Computed values

Formula & Space group & Case & Theory & Cubic-to-harmonic force ratio in percent at classical thermal displacements & Four-phonon scattering as a percentage of all scattering of heat-carrying phonons & Percentage of κ$_{lat}$ carried by phonon coherences \\
\hline
MgTiNi$_{2}$Sb$_{2}$ & No. 122 & absolute temperature 600 K & r2SCAN & 21 & 6 & 6 \\
CuGaTeS & No. 9 & absolute temperature 600 K & r2SCAN & 29 & 21 & 4 \\